Computed values

| Formula | Symmetry | Method | Net magnetic moment [μB/atom] |
|---|---|---|---|
| Na2LiBiSb2 | P4/mmm | r²SCAN | 0.00 |